Simulation summary

ωB97M-V//ωB97X-D3(BJ) gives gaseous SiCpH2 (name: (cyclopentadienyl)dihydridosilicon) (remark: not checked against measurements) an EA_ad of 1.68 eV and an anion vertical detachment energy of 2.39 eV.
CCSD(T)//ωB97X-D3(BJ) gives gaseous Cr(CO)3 (name: tricarbonylchromium) (remark: a ground state's spin is unsure) an EA_ad of 1.33 eV.
ωB97M-V//ωB97X-D3(BJ) gives gaseous TiO (name: titanium monoxide) an EA_ad of 1.22 eV.
B2GP-PLYP-D3(BJ)//ωB97X-D3(BJ) predicts that gaseous Co(CO)2(NO)(NCMe) (name: (acetonitrile)dicarbonyl(nitrosyl)cobalt) (remark: not checked against measurements; the ion may have a lower form) has an adiabatic electron affinity (anion is a weakly bound complex of fragments) of 1.02 eV.